DFT results

Rb2CdSe2O6 (R-3m), P substituting for O, 1 in 24 by r²SCAN+D4 => net μ<sub>spin</sub> per cell 1 Bohr magnetons, largest atomic spin magnetic moment 0.432 Bohr magnetons
ordered Hg<sub>2</sub>NI<sub>0.75</sub>Cl<sub>0.25</sub> (P-3m1, #164) by SOGGA => V/N 27.4 Å³/atom
Ca<sub>2</sub>PtGe<sub>3</sub> (P6/mmm, #191), Ca-site La (next to 8 Ge and 4 Pt), substituted fraction x = 1/8 by r²SCAN+SOC (remark: doubtful: it includes the strain energy of another functional's geometry) => substitution energy -0.65 eV
Cr<sub>3</sub>C<sub>2</sub> (Cmcm, #63), C-site Si (6-fold site), substituted fraction x = 1/12 by r2SCAN (remark: doubtful) => substitution energy 3.89 eV
ordered Hf<sub>0.75</sub>Zr<sub>0.25</sub>S<sub>0.75</sub>Se<sub>1.25</sub> (P1, #1), Se-site Cl (site 1 of 5), substituted fraction x = 1/10 by PBEsol (remark: doubtful) => net μ<sub>spin</sub> per cell 0.000 Bohr magnetons, largest atomic spin magnetic moment 0.000 Bohr magnetons
ordered CaMg<sub>0.5</sub>Zn<sub>1.5</sub> (P6<sub>3</sub>/mmc, #194), neutral Zn-on-Ca antisite, cell size N<sub>atoms</sub> = 36 by SOGGA11 => DOS within ~0.4 eV of E<sub>F</sub> 0.523 states/eV per atom
ordered FeGe<sub>0.5</sub>Si<sub>0.5</sub> (P4/mmm, #123), (110) face, thickness t = 7.9 Å by PBEsol => DOS within ~0.2 eV of E<sub>F</sub> 0.872 states/eV per atom
TiNbMo<sub>2</sub> (Fm-3m, #225), neutral Mo-on-Ti antisite, cell size N<sub>atoms</sub> = 32 by r2SCAN => DOS within ~0.4 eV of E<sub>F</sub> 1.067 states/eV per atom
δ-Pd<sub>2</sub>Al<sub>3</sub> (P-3m1, #164), Pd-site Ge, 8.33% Ge-doped by rev-vdW-DF2 => DOS within ~0.4 eV of E<sub>F</sub> 0.212 states/eV per atom
TiAg<sub>2</sub>Cu<sub>3</sub>Al<sub>4</sub> (Cm, #8), Ag-site Li (13-fold site), substituted fraction x = 1/6 by TM => DOS within ~0.4 eV of E<sub>F</sub> 0.499 states/eV per atom
Y<sub>2</sub>Fe<sub>2</sub>Ga (P2/m, #10) by HSEsol => DOS within ~0.4 eV of E<sub>F</sub> 0.491 states/eV per atom
monazite-type CaSO4 (P21/c), neutral O interstitial, 24-atom cell, from the pure elements by r2SCAN => formation energy E<sub>f</sub> 2.76 eV